Simulation summary

an isolated pair of neutral I and Re atoms, lowest electronic state found, relative to the separate atoms | scalar-relativistic ωB97M-V (remark: not checked against measurements) | interaction energy (0.9 Å apart): 496.4 eV | interaction energy (1 Å apart): 317.7 eV | interaction energy (1.1 Å apart): 206.5 eV
Ta2C (P-3m1), Cu replacing C, rich limits set by the pure elements or spontaneous vacancies, ignoring other compounds | RPBE on r2SCAN geometries (remark: not checked against measurements) | solution energy (Ta-rich, Cu from bulk Cu): 3.85 eV | solution energy (C-rich, Cu from bulk Cu): 5.84 eV
perovskite SrTiO3:Ca (5 Ca_Sr per 8 f.u.), one quasi-random cell, stress-free, space group Pm, pseudocubic axes a ≤ b ≤ c | LDA (remark: not checked against measurements; the perovskite cell's tilts and polarity may come from its cation order; the cell is polar, so this may be a frozen ferroelectric's response; omits the quantum motion that keeps real SrTiO3 non-polar; includes local shifts around the defects) | ionic polarization from formal charges: 10.0 μC/cm²
gaseous InMe2(SMe), name: (methanethiolato)dimethylindium | ωB97X-D3(BJ) | Hirshfeld charge on the In atom: 0.56 e | Hirshfeld charge on each methyl ligand: -0.17 e | Hirshfeld charge on the methanethiolato ligand: -0.22 e